Simulation summary

When the point defect Ga_Si in delta-FeAl₃Si₂ (Pbcn) (1/8 substitution) is calculated with TASK, the density of states within about 0.4 eV of the Fermi level is 0.227 states/eV per atom.